Within PBE, TiTaC2 (titanium tantalum carbide) in R3m ((0001) in-plane biaxial strain of -1%) is found to have a density of states within about 0.2 eV of the Fermi level of 0.361 states/eV per atom, a mean Fermi velocity of 4.860 10⁵ m/s, an energy relative to the unstrained cell of 2.708 meV/atom and a mean in-plane stress, positive in tension of -3.159 GPa.